{"compound": "wurtzite aluminum nitride", "space_group": "P6₃mc, hexagonal", "system": "boron–vacancy defect pair (B_Al–V_Al), charge -1, spin 1, about C1 symmetry, nucleus: Al with 4 N at 1.87 to 1.93 Å, 4.55 Å from the atom with the most spin", "method": "HSE06 hybrid DFT", "remark": "the isotropic part lacks core polarization", "isotropic ²⁷Al hyperfine coupling a [MHz]": -13.7, "axial ²⁷Al hyperfine coupling b (A∥ = a + 2b) [MHz]": 0.44}
{"compound": "alpha-Al2O3", "space_group": "R-3c", "system": "Ga on Al's site next to Ga on Al's site, charge +1, spin 1/2, about C1 symmetry, nucleus: Al with 6 O at 1.84 to 1.96 Å, 1.91 Å from the atom with the most spin", "method": "DD-PBE0 on HSE06 geometries", "remark": "the isotropic part lacks core polarization", "isotropic ²⁷Al hyperfine coupling a [MHz]": -15.9, "axial ²⁷Al hyperfine coupling b (A∥ = a + 2b) [MHz]": 0.98}
{"compound": "m-hafnium oxide", "system": "aluminum–titanium defect pair (Al_Hf–Ti_Hf), charge 0, spin 1/2, about C1 symmetry, nucleus: Al with 6 O at 1.85 to 2.10 Å, part of the defect, 2.1 Å from the atom with the most spin", "method": "PBEsol on HSE06 geometries", "remark": "a lower, rearranged state exists; the isotropic part lacks core polarization", "isotropic ²⁷Al hyperfine coupling a [MHz]": -15.3, "axial ²⁷Al hyperfine coupling b (A∥ = a + 2b) [MHz]": 0.51}
{"compound": "ordered Hf₀.₅Zr₀.₅O₂", "space_group": "Pc, monoclinic", "system": "aluminum–titanium defect pair (Al_Hf–Ti_Hf), polar orthorhombic phase, Hf and Zr in alternate (001) planes, charge -2, spin 1/2, about C1 symmetry, nucleus: Al with 6 O at 1.89 to 2.10 Å, part of the defect, 3.61 Å from the atom with the most spin", "method": "HSE06 hybrid DFT", "remark": "the isotropic part lacks core polarization", "isotropic ²⁷Al hyperfine coupling a [MHz]": 0.39, "axial ²⁷Al hyperfine coupling b (A∥ = a + 2b) [MHz]": 0.45}